SiBr2CH3 adsorbed on Si/Ti-terminated C54-TiSi2(131) (axes a < b < c) by RPBE//rev-vdW-DF2 (remark: the same calculation in rev-vdW-DF2 missed its lab check; some starts fell apart, so it may be short-lived) -> reaction energy of formation from gaseous CH<sub>4</sub>, SiH<sub>4</sub>, HBr and H<sub>2</sub> -2.25 eV
monoclinic ZrO2 in P21/c, La on Zr's site, charge 0, spin 1/2, about C1 symmetry, nucleus: Zr with 7 O at 2.01 to 2.34 Å, 2.12 Å from the atom with the most spin by HSE06 (remark: a lower, rearranged state exists) -> ⁹¹Zr quadrupole coupling constant C<sub>Q</sub> -44.3 MHz, EFG asymmetry parameter η 0.13, net spin within the atom's Voronoi cell -0.015 electrons, PAW-sphere s spin population of the atom -0.002 electrons, d-projected spin magnetization within the atom's PAW sphere -0.011 electrons
scission of surface-bound Mo(CO)2(NO) into surface-bound Mo(CO)2 and NO on Mo(111) by RPBE//rev-vdW-DF2 -> activation energy from the adsorbed reactant 0.20 eV
amorphous In-Ga-Zn-O (In:Ga:Zn = 1:1:2), In atom (with a share of the trapped electrons; neighbours O at 2.05, 2.12, 2.22 and 2.36 Å; nearest metal In at 2.74 Å; 2.78 Å from the defect) at interstitial H (charge -1; as a hydroxyl; nearest metals Ga at 2.4 Å, In at 2.7 Å, In at 2.8 Å, Zn at 3.0 Å and In at 3.0 Å) by LAK on r2SCAN geometries (remark: such values missed their lab check, which had only other elements; a learned potential made the glass; it may ionize in a larger cell; metals trap two of the electrons, and in HSE06 such forms are almost never as stable as charge +1; includes a lasting rearrangement of the glass) -> ¹¹⁵In NQCC (C_Q) -358 MHz, EFG asymmetry parameter η 0.58